compound & symmetry & case & theory & remark & reciprocal of the direction-averaged inverse hole effective mass [m_0] \\
\hline
monoclinic C$_5$H$_4$N$_2$S$_2$ & P2$_1$/m, #11 & - & HSE06+D3(BJ) & doubtful & 3.184 \\
orthorhombic ordered Sn$_{0.5}$Ge$_{0.5}$Se & Pmn2$_1$, #31 & +1% strain along [100], no Poisson relaxation & DFT (r2SCAN) & - & 0.287 \\